Q: What does r²SCAN+rVV10 give for a single Mo adatom on bare TaC(100)?
A: The shortest distance to an C atom at the transition state of the lowest-barrier hop is 1.99 Å, the transition-state height above the clean surface's topmost atom, for the lowest-barrier hop is 1.74 Å, the q$_{Bader}$ at the saddle point of the easiest hop is 0.22 e and the Hirshfeld spin moment (absolute value) of the diffusing adatom at the top of the lowest hopping barrier is 1.51 μB.

Q: What does r²SCAN+rVV10 give for an isolated Ag adatom on graphene?
A: The minimum adatom–C distance in the ground-state adsorption geometry is 2.73 Å, the adatom height at the lowest-energy site, relative to the outermost atom of the clean surface is 2.74 Å, the Bader charge at the most stable site is 0.02 e and the abs(m$_s$) of the adatom from Hirshfeld partitioning, lowest-energy adsorption site is 0.85 μB.